Calculated properties

| compound | theory | remark | Cahill-Pohl minimum thermal conductivity at 300 K [W/(m K)] | Cahill-Pohl minimum thermal conductivity at high temperature [W/(m K)] | longitudinal speed of sound [km/s] | transverse speed of sound [km/s] |
|---|---|---|---|---|---|---|
| a-Al₀.₆₇Ba₀.₃₃Ox | r2SCAN+rVV10 | a learned potential made the glass | 0.83 | 0.92 | 4.95 | 2.63 |
| amorphous silicon zirconium oxynitride (Si₀.₇₅Zr₀.₂₅O₁.₆₀₇N₀.₂₆₂) | r2SCAN+rVV10 | a learned potential made the glass | 1.1 | 1.3 | 6.05 | 3.47 |
| a-As–Sb–Se (20 at.% As, 34 at.% Sb and 46 at.% Se) | r2SCAN+rVV10 | a learned potential made the glass; its conductivities tend to be high | 0.28 | 0.29 | 2.35 | 1.28 |
| a-Zn₀.₆₂W₀.₂Ge₀.₁₈Ox | r2SCAN+rVV10 | a learned potential made the glass | 0.80 | 0.86 | 4.16 | 2.14 |
| amorphous Si38H35C27 at 2.136 g/cm³ | r2SCAN+rVV10 | a learned potential made the glass; the alloy has partly unmixed | 1.4 | 1.9 | 7.63 | 4.61 |
| a-Ge–Sb–S (19 at.% Ge, 45 at.% Sb and 36 at.% S) | r2SCAN+rVV10 | a learned potential made the glass; its conductivities tend to be high | 0.34 | 0.34 | 2.72 | 1.50 |
| a-As–Te–Se (42 at.% As, 39 at.% Te and 19 at.% Se) | r2SCAN+rVV10 | a learned potential made the glass; its conductivities tend to be high | 0.25 | 0.26 | 2.22 | 1.18 |
| a-Ge–Te (22 at.% Ge and 78 at.% Te) | r2SCAN+rVV10 | a learned potential made the glass; its conductivities tend to be high | 0.23 | 0.23 | 2.16 | 1.17 |
| amorphous zinc-tin-oxygen (28.6 at.% Zn, 14.3 at.% Sn and 57.1 at.% O) | r2SCAN+rVV10 | a learned potential made the glass | 0.98 | 1.1 | 5.30 | 2.64 |
| amorphous Ta54Al29Ti17 oxide | r2SCAN+rVV10 | a learned potential made the glass | 0.92 | 1.0 | 4.73 | 2.66 |
| a-Ta₀.₇₅La₀.₁₉Zn₀.₀₆Ox | r2SCAN+rVV10 | a learned potential made the glass | 0.71 | 0.75 | 3.81 | 2.05 |
| amorphous silicon aluminum boron oxynitride (Si₀.₇Al₀.₂₄B₀.₀₆O₀.₄₄₂N₀.₉₃₉) | r2SCAN+rVV10 | a learned potential made the glass | 1.5 | 2.2 | 9.06 | 5.15 |